Simulation summary

We ran DFT-LDA on AgInSe₂ (P4/mmm, No. 123) (constrained to the AgBiSe₂ lattice) (remark: doubtful) and found that its average Fermi velocity is 7.342 10⁵ m/s.

We ran DFT (PBE) on PtCoO₂ (R3̄m, No. 166) (uniaxially strained by +3% along [0001]) and found that its average Fermi velocity is 5.220 10⁵ m/s.

We ran revTPSS on Ti2CuAl (Pmmm) (remark: doubtful) and found that its average Fermi velocity is 3.053 10⁵ m/s.

When TiTa (Pmmn, No. 59) is calculated with DFT (PBE) (remark: doubtful), the average Fermi velocity is 2.963 10⁵ m/s.